{"formula": "Au", "sg": "Fm-3m, no. 225", "case": "cleavage along a (111) plane doped with Ni at Au sites, nickel sheet concentration 3.39/nm², equivalent to 1 in every 4 primitive planar cells, neutral supercell, split at an interlayer distance of 2.38 Å", "xc": "r2SCAN+rVV10 on r2SCAN geometries", "remark": "the same calculation in r2SCAN missed its lab check", "change in the relaxed work of separation per Ni atom (its segregation energy from the crystal to the new surface, negative if it embrittles) [eV]": 0.41, "relative change in the relaxed work of separation (from the pure crystal's) [%]": 9.1}